Simulation summary

Crystal & Symmetry & Case & Method & Remark & Result \\
\hline
surface reaction N$_{2}$H$_{4}$(ads) → 2 NH$_{2}$(ads) on Ir(211) with 1.6 preadsorbed acetylacetonate ligands per nm² & - & 1.82 nm² cell, acac: acetylacetonate & harmonic transition-state theory on rev-vdW-DF2 & this method missed its lab check on clean surfaces' barriers; the layer has a lower arrangement that the search missed; the layer rearranges into a higher form than its reference, and a lower one may exist; the search may have missed a lower arrangement of the layer & common logarithm of the rate constant of the back reaction in s⁻¹ per site, at 300 °C and unit coverages -8.1 \\
surface reaction ZrI$_{4}$* + AlI$_{2}$* → AlI$_{3}$* + ZrI$_{3}$* on Al-terminated D0_23-ZrAl$_{3}$(110) & - & - & r²SCAN+rVV10//rev-vdW-DF2 & the same calculation in rev-vdW-DF2 missed its lab check; only an estimate, as no saddle converged; further bonds break past the saddle & E$_{a}$ relative to separately adsorbed reactants 0.56 eV \\
Ta$_{3}$N$_{5}$ glass & - & reaction Ta-N + NH3 → Ta-NH2 + H-N of one molecule with one Ta-N bond, for one 2.04 Å bond chosen as representative, with 6 N around the Ta under attack and 4 Ta around the leaving N, at 99°, 112° and 127° to the bond & rev-vdW-DF2 on r²SCAN+rVV10 geometries & not checked against measurements; a learned potential made the glass; other bonds change too; the search is unsure in glasses with a metal & relative energy ΔE of the reactant complex (free gas + empty glass = 0) -0.66 eV \\
ZrHfO$_{4}$ & Pc & zirconium vacancy adjacent to an oxygen vacancy (V$_\text{Zr}$–V$_\text{O}$), at an O site coordinated by 1 Hf and 2 Zr (mean distance 2.11 Å), magnetic moment 0 μB in charge state -2 and 1 μB in charge state -3 & HSE06 + one-dimensional multiphonon theory & such values missed their lab check badly, and real capture can be far faster & direct multiphonon electron capture cross-section at 300 K, charge state -2 3.8e-19 cm²; direct multiphonon electron capture cross-section at 150 K, charge state -2 1.8e-20 cm²; direct multiphonon electron capture cross-section at 450 K, charge state -2 1.6e-18 cm²; C$_{n}$ (300 K, direct multiphonon capture, defect charge q = -2 before capture) 3.3e-12 cm³/s; activation energy of the electron capture cross-section near 300 K, charge state -2 0.10 eV \\
monoclinic ZrO$_{2}$ & - & oxygen vacancy adjacent to a tantalum atom occupying a zirconium lattice site (V$_\text{O}$–Ta$_\text{Zr}$), charge 0, spin 1/2, on the O site with 4 Zr at a mean 2.21 Å, about C1 symmetry, nucleus: Zr with 7 O at 2.05 to 2.27 Å, 3.42 Å from the atom with the most spin & PBEsol on HSE06 geometries & not checked against measurements & ⁹¹Zr quadrupole coupling constant C$_{Q}$ -23.5 MHz \\
shorted MIM capacitor with a wurtzite Al$_{0.67}$Sc$_{0.33}$N(0001) dielectric and W(110) electrodes & - & 8 cation planes thick, ordered alloy with zigzag chains of the rarer cation, bcc W strained to fit the film, abrupt single-domain model, with 1/3 N added for each outermost cation at its top interface, polarized toward the top interface & TASK on r²SCAN+rVV10 geometries & not checked against measurements & E$_{z}$ in the film (+z along the out-of-plane polarization) 3.9 MV/cm \\
cubic CdMg$_{3}$Te$_{4}$ & P$\bar{4}$3m & potassium interstitial (K$_\text{i}$), ordered alloy, chemical potentials referenced to the elemental phases & r²SCAN+rVV10 with HSE06 band edges & a lower state may be missing; not checked against measurements & energy of defect formation with the Fermi level at the gap centre -0.24 eV; ground-state defect charge for E$_{F}$ − E$_{V}$ = E$_{g}$/2 1 e \\
the gas-phase ligand exchange TaHBr4 + SiH4 → TaH2Br3 + SiH3Br & - & - & CCSD(T)//ωB97X-D3(BJ) & not checked against measurements; its basis overbinds saddles with such heavy atoms, so the barrier is probably too low & ΔH‡ (298 K, singlet path, vs. separated reactants) 79.9 kJ/mol \\
reaction Ru(acac)2(CO)2* → Ru(acac)2(CO)* + CO* on Ru(10-15) precovered with 4.1 CH3 per nm² & - & 1.69 nm² cell, acac: acetylacetonate & harmonic transition-state theory on r²SCAN+rVV10//rev-vdW-DF2 & the same calculation in rev-vdW-DF2 missed its lab check on clean surfaces' barriers; may be too fast, as any rise to the separated fragments isn't counted & log10(k$_{1}$/s⁻¹), forward step, T = 200 °C 10.1; log10(k$_{1}$/s⁻¹), forward step, T = 300 °C 10.6; log10(k$_{1}$/s⁻¹), forward step, T = 400 °C 11.0 \\
adsorbate-free Ni(111) surface & - & ordered monolayer of the alkyne C10H18 (R-C≡CH → RCC* + ½ H2, R = octyl), molecules packed at 3.85 per nm², 1 to a cell & rev-vdW-DF2 & this kind of calculation missed its lab check; such tilts were far too large & chain tilt with respect to the substrate normal 50 deg \\
zircon-type HfSiO$_{4}$ & - & zirconium atom occupying a silicon lattice site (Zr$_\text{Si}$) & DD-RSH-CAM & less sure for a partly filled d or f shell; a charge may not be stable; the carriers may be the host's own & (0/−) charge transition level above the VBM 7.78 eV; (0/−) charge transition level below the CBM 1.12 eV; (−/2−) charge transition level above the VBM 7.83 eV; (−/2−) charge transition level below the CBM 1.06 eV \\
cubic diamond (C) & - & hydrogen interstitial adjacent to a substitutional beryllium impurity (H$_\text{i}$–Be$_\text{C}$), charge 0, spin 1/2, about Cs symmetry, nucleus: C with 4 C at 1.53 to 1.56 Å, 2.41 Å from the atom with the most spin & PBEsol on HSE06 geometries & probably depends on the cell's size & isotropic HFCC for ¹³C 9.06 MHz; dipolar ¹³C hyperfine coupling constant T (A∥ = a$_{iso}$ + 2T) 3.90 MHz; Voronoi atomic spin population ρ 0.027 electrons \\
the reaction Rh(cyclo[CCHCHCHCH])(CH2CHCHCH2)* → Rh(CH2CHCHCH2)* + cyclo[CCHCHCHCH]* on Rh(100) & - & - & harmonic transition-state theory on optB88-vdW//rev-vdW-DF2 & the same calculation in rev-vdW-DF2 missed its lab check on barriers; an adsorbate's ring lies on the surface, and has nearly left its metal & log10(k$_{1}$/s⁻¹), forward step, T = 200 °C 3.8; log10(k$_{1}$/s⁻¹), forward step, T = 300 °C 5.3; log10(k$_{1}$/s⁻¹), forward step, T = 400 °C 6.4 \\
cubic GaAs & F$\bar{4}$3m & As-site Sb at the 90° Ga-core Shockley partial, Burgers vector 1/6⟨112⟩, line along ⟨110⟩, glide plane (111), core structure: glide set, with the double-period reconstruction, one defect per 16.0 Å of line & HSE06 on r²SCAN geometries & the same calculation in r2SCAN missed its lab check in Si & binding energy to the dislocation in charge state 0 (positive = attractive) 0.41 eV \\
β-Ga$_{2}$O$_{3}$ & - & zinc atom occupying a gallium lattice site adjacent to a sulfur atom occupying an oxygen lattice site (Zn$_\text{Ga}$–S$_\text{O}$), +1 charge state, on the oxygen site coordinated by 3 Ga at 1.84 to 1.94 Å and the gallium site coordinated by 6 O at 1.94 to 2.07 Å & DFT-r2SCAN & - & net Bader charge of one gallium atom located 3.9 Å from the centre of the defect 2.00 e; net Bader charge of one gallium atom located 4.0 Å from the centre of the defect 1.99 e; net Bader charge of one oxygen atom located 5.3 Å from the centre of the defect -1.28 e; net Bader charge of one oxygen atom located 5.5 Å from the centre of the defect -1.30 e; net Bader charge of one gallium atom located 5.6 Å from the centre of the defect 1.96 e; net Bader charge of one oxygen atom located 6.3 Å from the centre of the defect -1.29 e \\
NiSi$_{2}$ & - & loosely packed step along the [11$\bar{2}$] direction on the (111) facet, fluorite structure, unreconstructed, full Si-Ni-Si trilayer termination, stoichiometric single-layer step on vicinal (375), terrace width 9.5 Å, second most stable edge in PBEsol at midpoint chemical potentials, lowest-coordinated edge atom 5-fold Si & r²SCAN+rVV10 on rescaled PBEsol geometries & such dipoles came out smaller than the few measured ones & step-induced dipole moment μ per edge repeat (μ > 0 lowers the work function) -0.427 D \\